DFT results

[hybrid DFT (HSE06)] Ba2InGaBi2 in Pm (remark: doubtful: it includes the strain energy of another functional's geometry): energy of mixing from BaGaBi and BaInBi in the P3m1 structure = 4.731 meV/atom
[hybrid DFT (HSE06)] Ba4InGa3Bi4 in P3m1 (remark: doubtful: it includes the strain energy of another functional's geometry): energy of mixing from BaGaBi and BaInBi in the P3m1 structure = 3.823 meV/atom